First-principles data

HSE06 ΔSCF on r2SCAN geometries run on GaN, Zn-F pair (Zn_{Ga}–F_{i}), charge 0, atom: Zn with 3 N at 1.93 to 1.99 Å, 1 F at 1.94 Å and 1 Ga at 2.73 Å, part of the defect (remark: such values missed their lab check, which had only other elements) finished: Zn 2p binding energy minus that of zinc substituting for gallium in charge state -1 = 1.07 eV
r2SCAN ΔSCF run on amorphous oxide with a metal composition of In:Ga:Zn = 1:1:4, Zn atom (with a share of the trapped electrons; neighbours O at 1.94, 1.96 and 2.13 Å; nearest metal Zn at 2.53 Å; 1.61 Å from the defect) at an O vacancy (charge 0; the missing O was bonded to 1 In and 2 Zn; nearest metals Zn at 1.6 Å, Zn at 1.7 Å, In at 1.8 Å, Zn at 2.8 Å and In at 3.0 Å) (remark: not checked against measurements; a learned potential made the glass) finished: ΔBE(Zn 2p) relative to the Zn mean in the defect-free film = 0.19 eV
r2SCAN ΔSCF run on ZnSe, Cl substitutional on Se (ClSe), charge +1, atom: Zn with 3 Se at 2.41 Å and 1 Cl at 2.63 Å, 2.6 Å from the defect (remark: such values missed their lab check, which had only other elements) finished: change in zinc 2p binding energy from its perfect-crystal value = 0.72 eV, initial-state term of ΔE_B(Zn 2p) (defective minus perfect crystal) = 0.59 eV, ΔE_B(Zn 2p) due to final-state effects (vs. the pristine host) = 0.13 eV
HSE06 ΔSCF on r2SCAN geometries run on amorphous phase of InGaZnO4 (270 K/ps quench), metal with a share of the trapped electrons at an O vacancy holding one H (charge -1; with two electrons trapped on metals) (remark: not checked against measurements; a learned potential made the glass; without the cell's charged background, about 0.2 eV higher per unit of positive charge; most sites may ionize in a larger cell; most sites include a lasting rearrangement of the glass; most sites are probably less stable than at charge +1) finished: Zn 2p BE shift vs. the defect-free film's Zn mean (average of 11 Zn sites) = -0.13 eV, Zn 2p BE shift vs. the defect-free film's Zn mean (lowest of 11 Zn sites) = -1.31 eV, highest zinc 2p binding-energy shift among the 11 sites occupied by zinc, with that element's mean in the defect-free film taken as zero = 0.56 eV
PBEsol ΔSCF on r2SCAN geometries run on AlN, Hf-Zn pair (HfAl–ZnAl), charge 0, atom: Zn with 4 N at 2.01 to 2.06 Å, part of the defect (remark: such values missed their lab check, which had only other elements) finished: Zn 2p binding energy minus that of zinc substituting for aluminum in charge state -1 = 0.61 eV
LAK ΔSCF on r2SCAN geometries run on amorphous In-Ga-Zn oxide (In:Ga:Zn = 5:1:6), Zn atom (neighbours O at 1.88, 1.90 and 2.13 Å; H at 1.63 Å; nearest metal Zn at 2.78 Å; 1.63 Å from the defect) at an O vacancy holding one H (charge -1; as H on metal; the missing O was bonded to 1 In and 2 Zn; nearest metals Zn at 1.9 Å, Zn at 2.0 Å, In at 2.4 Å, In at 2.7 Å and Zn at 2.8 Å) (remark: not checked against measurements; a learned potential made the glass; metals trap two of the electrons, and in HSE06 such forms are almost never as stable as charge +1; without the cell's charged background, about 0.2 eV higher per unit of positive charge) finished: ΔBE(Zn 2p) relative to the Zn mean in the defect-free film = 0.32 eV
r2SCAN ΔSCF run on a-GaZnO (Ga:Zn = 1:5), Zn atom (neighbours O at 1.97, 1.98 and 2.00 Å; H at 1.68 Å; nearest metal Ga at 3.12 Å; 1.68 Å from the defect) at an O vacancy holding one H (charge +1; as H on metal; the missing O was bonded to 1 Ga and 3 Zn; nearest metals Zn at 1.7 Å, Zn at 2.1 Å, Zn at 2.2 Å, Ga at 3.0 Å and Zn at 3.4 Å) (remark: not checked against measurements; a learned potential made the glass; without the cell's charged background, about 0.2 eV higher per unit of positive charge) finished: ΔBE(Zn 2p) relative to the Zn mean in the defect-free film = 0.24 eV
LAK ΔSCF on r2SCAN geometries run on amorphous In-Zn oxide (In:Zn = 1:3), Zn atom (neighbours O at 1.97, 1.98 and 2.12 Å; H at 1.63 Å; nearest metal Zn at 2.93 Å; 1.63 Å from the defect) at interstitial H (charge -1; as H on metal; nearest metals Zn at 1.6 Å, Zn at 1.7 Å, Zn at 2.8 Å, Zn at 3.1 Å and Zn at 3.2 Å) (remark: not checked against measurements; a learned potential made the glass; usually not the lowest form at this charge; includes a lasting rearrangement of the glass; without the cell's charged background, about 0.2 eV higher per unit of positive charge) finished: ΔBE(Zn 2p) relative to the Zn mean in the defect-free film = 0.31 eV
LAK ΔSCF on r2SCAN geometries run on amorphous oxide with a metal composition of In:Ga:Zn = 3:2:1, Zn atom (neighbours O at 1.98, 1.98 and 1.99 Å; H at 1.67 Å; nearest metal Zn at 3.15 Å; 1.67 Å from the defect) at an O vacancy with one H 2.4 Å away (charge -1; as H on metal; the missing O was bonded to 1 In, 1 Ga and 2 Zn; the metals nearest to the vacant site are In at 1.7 Å, In at 1.9 Å, Ga at 2.5 Å, In at 2.5 Å and In at 3.4 Å) (remark: not checked against measurements; a learned potential made the glass; it may ionize in a larger cell; metals trap two of the electrons, and in HSE06 such forms are almost never as stable as charge +1; without the cell's charged background, about 0.2 eV higher per unit of positive charge) finished: ΔBE(Zn 2p) relative to the Zn mean in the defect-free film = -0.03 eV
r2SCAN ΔSCF run on a-GaZnO (Ga:Zn = 1:2), Zn atom (with a share of the trapped electrons; neighbours O at 1.94, 2.02 and 2.20 Å; nearest metal Ga at 2.60 Å; 1.49 Å from the defect) at an O vacancy (charge 0; the missing O was bonded to 1 Ga and 3 Zn; nearest metals Zn at 1.5 Å, Ga at 1.7 Å, Zn at 2.2 Å, Zn at 2.2 Å and Zn at 3.3 Å) (remark: not checked against measurements; a learned potential made the glass) finished: ΔBE(Zn 2p) relative to the Zn mean in the defect-free film = -0.08 eV
r2SCAN ΔSCF run on a-InZnO (In:Zn = 1:5), Zn atom (with a share of the trapped electrons; neighbours O at 2.00, 2.04 and 2.07 Å; nearest metal Zn at 2.82 Å; 1.68 Å from the defect) at an O vacancy (charge 0; the missing O was bonded to 4 Zn; nearest metals Zn at 1.7 Å, Zn at 1.8 Å, Zn at 1.9 Å, Zn at 2.1 Å and Zn at 3.2 Å) (remark: not checked against measurements; a learned potential made the glass; it may ionize in a larger cell) finished: ΔBE(Zn 2p) relative to the Zn mean in the defect-free film = 0.15 eV
r2SCAN ΔSCF run on amorphous oxide with a metal composition of In:Ga:Zn = 3:1:1, Zn atom (neighbours O at 1.89, 1.93 and 1.96 Å; nearest metal Ga at 3.12 Å), pristine structure from quench run 8 (remark: not checked against measurements; a learned potential made the glass) finished: ΔBE(Zn 2p) relative to the Zn mean in the defect-free film = 0.78 eV
r2SCAN ΔSCF run on amorphous oxide with a metal composition of In:Ga:Zn = 2:1:3, Zn atom (with a share of the trapped electrons; neighbours O at 1.95, 2.02 and 2.03 Å; nearest metal Ga at 2.53 Å; 1.72 Å from the defect) at an O vacancy (charge 0; the missing O was bonded to 1 Ga and 3 Zn; nearest metals Ga at 1.6 Å, Zn at 1.7 Å, Zn at 1.9 Å, Zn at 2.4 Å and Zn at 3.4 Å) (remark: not checked against measurements; a learned potential made the glass) finished: ΔBE(Zn 2p) relative to the Zn mean in the defect-free film = -0.13 eV
r2SCAN ΔSCF run on a-InZnO (In:Zn = 2:1), Zn atom (with a share of the trapped electrons; neighbours O at 1.90, 2.07 and 2.13 Å; nearest metal In at 2.56 Å; 3.78 Å from the defect) at interstitial H (charge -1; as a hydroxyl; nearest metals Zn at 2.5 Å, Zn at 2.7 Å, In at 2.7 Å, In at 3.0 Å and In at 3.0 Å) (remark: not checked against measurements; a learned potential made the glass; the structure isn't a minimum in HSE06; it may ionize in a larger cell; metals trap two of the electrons, and in HSE06 such forms are almost never as stable as charge +1; includes a lasting rearrangement of the glass; without the cell's charged background, about 0.2 eV higher per unit of positive charge) finished: ΔBE(Zn 2p) relative to the Zn mean in the defect-free film = -0.06 eV
PBEsol ΔSCF on HSE06 geometries run on a-Al2O3-coated a-InGa3Zn2O8, Zn atom (bonded to 5 O at 1.99 to 2.19 Å; 1.2 Å from the defect's centre; 0.9 Å into the amorphous InGa3Zn2O8 from the interface) at a Ga vacancy with added H (charge 0; 1.5 Å into the amorphous InGa3Zn2O8 from the interface) in a stack (remark: atoms' shifts narrowly missed their lab check; one small model of the interface; includes a wider rearrangement of the stack; atoms move off their sites) finished: Zn 2p BE shift (reference: mean peak position inside the amorphous InGa3Zn2O8, defect absent) = 0.28 eV, initial-state contribution to the Zn 2p core-level shift relative to the mean line position inside defect-free amorphous InGa3Zn2O8 = 0.01 eV, final-state contribution to the Zn 2p core-level shift relative to the mean line inside defect-free amorphous InGa3Zn2O8 = 0.27 eV
HSE06 ΔSCF on r2SCAN geometries run on amorphous oxide with a metal composition of In:Ga:Zn = 3:1:2, Zn atom (neighbours O at 1.91, 1.91 and 2.01 Å; H at 1.70 Å; nearest metal In at 2.97 Å; 1.7 Å from the defect) at interstitial H (charge -1; as H on metal; nearest metals Zn at 1.7 Å, In at 1.9 Å, In at 2.2 Å, In at 2.8 Å and In at 3.2 Å) (remark: not checked against measurements; a learned potential made the glass; usually not the lowest form at this charge; without the cell's charged background, about 0.2 eV higher per unit of positive charge) finished: ΔBE(Zn 2p) relative to the Zn mean in the defect-free film = 0.26 eV
HSE06 ΔSCF on r2SCAN geometries run on amorphous oxide with a metal composition of In:Ga:Zn = 10:1:1, Zn atom (neighbours O at 1.93, 1.93, 1.96 and 2.08 Å; nearest metal In at 2.95 Å; 2.21 Å from the defect) at an O vacancy (charge +2; the missing O was bonded to 3 In and 1 Zn; nearest metals In at 2.0 Å, Zn at 2.2 Å, In at 2.2 Å, In at 2.9 Å and Zn at 3.1 Å) (remark: not checked against measurements; a learned potential made the glass; includes a lasting rearrangement of the glass; without the cell's charged background, about 0.2 eV higher per unit of positive charge) finished: ΔBE(Zn 2p) relative to the Zn mean in the defect-free film = 0.27 eV
HSE06 ΔSCF on r2SCAN geometries run on a-InZnO (In:Zn = 1:2), Zn atom (with a share of the trapped electrons; neighbours O at 1.92 and 1.94 Å; nearest metal In at 2.69 Å; 1.75 Å from the defect) at an O vacancy (charge 0; the missing O was bonded to 1 In and 3 Zn; nearest metals Zn at 1.7 Å, In at 2.4 Å, Zn at 2.4 Å, Zn at 2.7 Å and Zn at 3.0 Å) (remark: not checked against measurements; a learned potential made the glass) finished: ΔBE(Zn 2p) relative to the Zn mean in the defect-free film = 0.46 eV
r2SCAN ΔSCF run on amorphous oxide with a metal composition of In:Ga:Zn = 1:4:1, Zn atom (neighbours O at 1.93, 1.99, 2.14 and 2.32 Å; H at 1.65 Å; nearest metal Zn at 2.65 Å; 1.65 Å from the defect) at interstitial H (charge -1; as H on metal; nearest metals Zn at 1.7 Å, Zn at 1.7 Å, Ga at 2.6 Å, Ga at 3.1 Å and In at 3.3 Å) (remark: not checked against measurements; a learned potential made the glass; usually not the lowest form at this charge; without the cell's charged background, about 0.2 eV higher per unit of positive charge) finished: ΔBE(Zn 2p) relative to the Zn mean in the defect-free film = -0.07 eV
r2SCAN ΔSCF on HSE06 geometries run on amorphous Al2O3 on amorphous InGaZnO4, Zn atom (bonded to 5 O at 1.94 to 2.29 Å; 3.4 Å from the defect's centre; 0.5 Å into the amorphous InGaZnO4 from the interface) at C on O's site with added H (charge +5; 2.7 Å into the amorphous InGaZnO4 from the interface) in a stack (remark: atoms' shifts narrowly missed their lab check; one small model of the interface; includes a wider rearrangement of the stack; atoms move off their sites) finished: Zn 2p BE shift (reference: mean peak position inside the amorphous InGaZnO4, defect absent) = 1.67 eV
HSE06 ΔSCF on r2SCAN geometries run on amorphous In-Ga-Zn oxide (In:Ga:Zn = 1:2:1), Zn atom (neighbours O at 1.94, 1.96 and 2.05 Å; H at 1.66 Å; nearest metal Ga at 2.91 Å; 1.66 Å from the defect) at an O vacancy holding one H (charge +1; as H on metal; the missing O was bonded to 1 In and 2 Zn; nearest metals Zn at 1.9 Å, In at 1.9 Å, Zn at 1.9 Å, Ga at 3.5 Å and Ga at 3.7 Å) (remark: not checked against measurements; a learned potential made the glass; includes a lasting rearrangement of the glass; without the cell's charged background, about 0.2 eV higher per unit of positive charge) finished: ΔBE(Zn 2p) relative to the Zn mean in the defect-free film = 0.57 eV
r2SCAN ΔSCF run on amorphous oxide with a metal composition of In:Ga:Zn = 1:3:6, Zn atom (with a share of the trapped electrons; neighbours O at 2.00, 2.06 and 2.12 Å; nearest metal Ga at 2.55 Å; 2.35 Å from the defect) at interstitial H (charge -1; as a hydroxyl; nearest metals Ga at 2.3 Å, Zn at 2.3 Å, Zn at 2.6 Å, Zn at 2.7 Å and Zn at 2.8 Å) (remark: not checked against measurements; a learned potential made the glass; metals trap two of the electrons, and in HSE06 such forms are almost never as stable as charge +1; without the cell's charged background, about 0.2 eV higher per unit of positive charge) finished: ΔBE(Zn 2p) relative to the Zn mean in the defect-free film = 0.03 eV
LAK ΔSCF on r2SCAN geometries run on amorphous Ga-Zn oxide (Ga:Zn = 1:1), Zn atom (with a share of the trapped electrons; neighbours O at 1.94 and 1.98 Å; nearest metal Zn at 2.58 Å; 2.56 Å from the defect) at an O vacancy holding one H (charge -1; as H on metal; the missing O was bonded to 1 Ga and 3 Zn; nearest metals Ga at 1.8 Å, Zn at 2.6 Å, Zn at 2.6 Å, Zn at 2.7 Å and Ga at 2.8 Å) (remark: not checked against measurements; a learned potential made the glass; metals trap two of the electrons; includes a lasting rearrangement of the glass; without the cell's charged background, about 0.2 eV higher per unit of positive charge) finished: ΔBE(Zn 2p) relative to the Zn mean in the defect-free film = 0.59 eV
HSE06 ΔSCF on r2SCAN geometries run on amorphous In-Ga-Zn oxide (In:Ga:Zn = 2:3:1), Zn atom (with a share of the trapped electrons; neighbours O at 1.92, 1.93 and 1.98 Å; nearest metal Ga at 2.32 Å; 4.32 Å from the defect) at interstitial H (charge -1; as a hydroxyl; nearest metals In at 2.6 Å, Ga at 2.8 Å, In at 2.9 Å, Ga at 3.0 Å and In at 3.1 Å) (remark: not checked against measurements; a learned potential made the glass; metals trap two of the electrons, and in HSE06 such forms are almost never as stable as charge +1; includes a lasting rearrangement of the glass; without the cell's charged background, about 0.2 eV higher per unit of positive charge) finished: ΔBE(Zn 2p) relative to the Zn mean in the defect-free film = -0.74 eV
HSE06 ΔSCF run on a-Al2O3-coated a-In3GaZn2O8, Zn atom (bonded to 4 O at 1.90 to 2.12 Å; 4.5 Å from the defect's centre; 3.6 Å into the amorphous In3GaZn2O8 from the interface) at an O vacancy (charge 0; 1.1 Å into the amorphous In3GaZn2O8 from the interface) in a stack (remark: atoms' shifts narrowly missed their lab check; one small model of the interface; includes a wider rearrangement of the stack; atoms move off their sites) finished: Zn 2p BE shift (reference: mean peak position inside the amorphous In3GaZn2O8, defect absent) = 0.14 eV
LAK ΔSCF on r2SCAN geometries run on amorphous In-Ga-Zn oxide (In:Ga:Zn = 2:1:2), Zn atom (neighbours O at 1.88, 1.92, 2.00 and 2.06 Å; nearest metal Zn at 3.00 Å; 3.07 Å from the defect) at interstitial H (charge +1; as a hydroxyl; nearest metals Zn at 2.3 Å, Ga at 2.5 Å, Zn at 2.5 Å, In at 2.7 Å and Ga at 2.9 Å) (remark: not checked against measurements; a learned potential made the glass; without the cell's charged background, about 0.2 eV higher per unit of positive charge) finished: ΔBE(Zn 2p) relative to the Zn mean in the defect-free film = -0.13 eV
PBEsol ΔSCF on r2SCAN geometries run on zinc-blende ZnS, vacancy-vacancy pair (VS–VZn), charge -2, atom: Zn with 4 S at 2.26 to 2.38 Å, 3.7 Å from the defect (remark: such values missed their lab check, which had only other elements) finished: change in zinc 2p binding energy from its perfect-crystal value = -0.87 eV
PBEsol ΔSCF on HSE06 geometries run on a-HfO2-coated a-In3GaZn2O8, Zn atom (bonded to 3 O at 1.86 to 1.92 Å; 1.3 Å from the defect's centre; 1.5 Å into the amorphous In3GaZn2O8 from the interface) at an O vacancy with added 2 H (charge +4; 0.3 Å into the amorphous In3GaZn2O8 from the interface) in a stack (remark: atoms' shifts narrowly missed their lab check; one small model of the interface; includes a wider rearrangement of the stack; the passivant doesn't stay bonded at the defect) finished: Zn 2p core-level shift relative to the same atom in the defect-free structure = 1.61 eV, Zn 2p ΔBE, initial-state part (with defect minus without, same atom) = 1.84 eV, final-state relaxation contribution to the Zn 2p BE shift vs. the same atom with no defect = -0.23 eV
HSE06 ΔSCF on r2SCAN geometries run on amorphous Ga-Zn oxide (Ga:Zn = 5:1), Zn atom (neighbours O at 1.92, 1.95, 1.98 and 2.04 Å; nearest metal Ga at 2.90 Å), defect-free, quenched sample 7 (remark: not checked against measurements; a learned potential made the glass) finished: ΔBE(Zn 2p) relative to the Zn mean in the defect-free film = 0.13 eV
LAK ΔSCF on r2SCAN geometries run on amorphous Ga-Zn oxide (Ga:Zn = 2:1), Zn atom (neighbours O at 1.93, 1.94, 1.99 and 2.05 Å; nearest metal Zn at 2.68 Å; 2.5 Å from the defect) at interstitial H (charge +1; as a hydroxyl; nearest metals Ga at 2.4 Å, Zn at 2.5 Å, Ga at 2.6 Å, Ga at 3.0 Å and Ga at 3.1 Å) (remark: not checked against measurements; a learned potential made the glass; without the cell's charged background, about 0.2 eV higher per unit of positive charge) finished: ΔBE(Zn 2p) relative to the Zn mean in the defect-free film = 0.13 eV
HSE06 ΔSCF on r2SCAN geometries run on bixbyite In2O3, Zn-Zr pair (ZnIn–ZrIn), charge 0, on the In site with 6 O at 2.18 Å and the In site with 6 O at 2.13 to 2.23 Å, atom: Zn with 6 O at 2.10 to 2.33 Å, part of the defect (remark: such values missed their lab check, which had only other elements) finished: Zn 2p binding energy minus that of zinc substituting for indium in charge state -1 = 0.52 eV
LAK ΔSCF on r2SCAN geometries run on amorphous oxide with a metal composition of In:Ga:Zn = 1:1:2, Zn atom (neighbours O at 1.94, 1.94 and 2.03 Å; H at 1.76 Å; nearest metal In at 3.08 Å; 1.76 Å from the defect) at an O vacancy holding two H (charge +2; as one H on metal and a hydroxyl; the missing O was bonded to 2 In and 2 Zn; nearest metals Zn at 1.9 Å, In at 2.2 Å, In at 2.5 Å, Zn at 2.6 Å and Ga at 3.3 Å) (remark: not checked against measurements; a learned potential made the glass; without the cell's charged background, about 0.2 eV higher per unit of positive charge) finished: ΔBE(Zn 2p) relative to the Zn mean in the defect-free film = 0.36 eV